First-principles data

r²SCAN gives GaV₂N MAX phase a mass density of 6.59 g/cm3, an E_hull (compound itself excluded from the hull) of -6 meV atom⁻¹, a cohesive energy (E_coh) of 5.09 eV atom⁻¹ and a density of states at the Fermi level of 0.68 per eV per atom.
G0W0 from r2SCAN, with spin-orbit coupling where it matters, at 300 K predicts that Li2SnGeS4 (I-42m) has a valence-band density of states mass from G₀W₀ of 1.45 m_e.
r²SCAN gives Ca2PF (Pmmn) a mean atomic volume of 21.2 Å3/atom.
r²SCAN predicts that the (11-3) surface of SrLaMgTaO6 (Pc) has a specific surface energy of 1.39 J m⁻².
r²SCAN gives Co₂₃Zr₆ (Fm3̄m) an enthalpy of formation of -0.20 eV atom⁻¹.
r²SCAN predicts that the (012) surface of TiV2Cr (Immm) has a vacuum work function of 3.66 eV.
r2SCAN+rVV10 gives ZnHo₆S₄ (Cmcm) (remark: 4f levels left out) a computed Eg of 0.00 eV.
r²SCAN predicts that wulfenite (MoPbO₄) has a rigidity modulus of 26 GPa and an E of 70 GPa. In experiments on it, the shear modulus is 24 GPa and the Young's modulus is 66 GPa.
r2SCAN+rVV10 gives Hf₄BaN₆ (Cmcm) an enthalpy of formation of -1.83 eV atom⁻¹.
Boltzmann equation in the hybrid HSE06 predicts that SiAsN3 (P21) has a fractional contribution of the wave-like channel to κph at room temperature (BTE, HSE06 force constants) of 0.11 %, a ratio of κL along the most conductive direction to that along the least conductive at room temperature (Boltzmann transport, HSE06) of 1.24, a lowest principal lattice thermal conductivity (LTC) at room temperature from an HSE06 phonon BTE calculation of 57.65 W/mK, a mean ratio of phonon linewidth to phonon frequency at room temperature from the Boltzmann equation with HSE06 force constants of 0.45 % and a Tr(κph)/3 at room temperature at the HSE06 level of 65.7 W/mK.
HSE06 gives BiCs₃O₃ (P2₁3) a computed Eg^dir of 4.33 eV.
r2SCAN+rVV10 gives the (111) surface of LaAu3In4 (P4/mmm) a vacuum work function of 4.12 eV.
r²SCAN predicts that the (110) surface of Fe2TiIn (Fm-3m) has a specific surface energy of 1.48 J m⁻².
r2SCAN+U predicts that CaLa2Cu2O6 (I4/mmm) has a mean atomic volume of 12.8 Å3/atom.
r²SCAN gives K3ScNb2O8 (P-3m1) a mass density of 3.46 g/cm3, an E_hull (compound itself excluded from the hull) of 40 meV atom⁻¹ and a cohesive energy (E_coh) of 5.83 eV atom⁻¹.
B3LYP gives ZnBaO₂ (P3₁21) a net magnetic moment μ of 0.00 Bohr magnetons per atom.
r²SCAN gives Zn₉Pd₄ (I4̄2m) an incompressibility of 126 GPa.
r2SCAN+rVV10 gives Ti₃CBi (Pm3̄m) an incompressibility of 138 GPa.
r2SCAN+rVV10 gives LuPrO₃ (Pnma) a mass density of 8.41 g/cm3 and an E_hull (compound itself excluded from the hull) of -11 meV atom⁻¹.
r²SCAN predicts that the (021) ordered Hf₀.₂₅Ti₀.₇₅C surface (Cmmm) has a vacuum work function of 4.43 eV.
r²SCAN gives Zn₂SiO₄ phase III a mean longitudinal optical phonon energy ħω_LO of 66 meV, an electronic dielectric constant used for the polaron calculation of 3.00 and a static dielectric constant ε0 in the Fröhlich polaron model of 6.5.
r²SCAN gives Y5Sb4S (R-3m) a mass density of 5.70 g/cm3, an E_hull (compound itself excluded from the hull) of 27 meV atom⁻¹, a cohesive energy (E_coh) of 4.92 eV atom⁻¹ and a density of states at the Fermi level of 0.21 per eV per atom.
r²SCAN predicts that the (211) CoFe₂B₂ surface (P4/mbm) has a specific surface energy of 2.67 J m⁻².
r²SCAN gives the (001) surface of SrLaMgSbO6 (Pc) (remark: may be polar) a specific surface energy of 1.56 J m⁻².
r2SCAN+rVV10, from the optical spectrum gives LaBa₄O₅ (I4) a plasma frequency of the conduction electrons of 2.89 eV.
r²SCAN gives TaFeCa₂O₆ (P2₁/m) an enthalpy of formation of -2.93 eV atom⁻¹.
r²SCAN gives InCu₄Lu (P6₃mc) a majority-minus-minority spin polarisation of the current of 0.00 %, a smallest principal plasma frequency of 2.07 eV, a max. eigenvalue of the ωp tensor of 2.84 eV, a ρ0λ of 49.4 10⁻¹⁶ Ω m², a resistivity × electron MFP, best axis of 36.2 10⁻¹⁶ Ω m² and a ρλ along the worst axis of 60.4 10⁻¹⁶ Ω m².
r2SCAN, with HSE06's ε∞ predicts that Ga₅Gd₃O₁₂ (Ia3̄d) has a highest zone-centre phonon wavenumber with the longitudinal-optical (LO) correction of 734 1/cm.
r2SCAN+rVV10, with independent particles predicts that Pt₃La₄Te (P6₃/mmc) has an Im(ñ) of the film at 365 nm of 2.13 and a n_film(365 nm) of 3.42.
r²SCAN predicts that the (311) Pd₈Er₃Sb₄ surface (Fm3̄m) has a specific surface energy of 1.19 J m⁻².
r²SCAN predicts that Bi₃Ba₂KO₉ (P3̄m1) has a mass density of 7.51 g/cm3, an E_hull (compound itself excluded from the hull) of -2 meV atom⁻¹, a cohesive energy (E_coh) of 4.26 eV atom⁻¹ and a density of states at the Fermi level of 0.09 per eV per atom.
r²SCAN gives the (102) Cr₂ThSi₂C surface (P4/mmm) a specific surface energy of 1.77 J m⁻².